Crystal; Symmetry; Functional; ΔEf [eV/atom]
intermetallic DyAg4Cd; F-43m; r²SCAN; -0.21
lanthanum nickel platinum boride (LaNi2PtB); Imma; r²SCAN; -0.67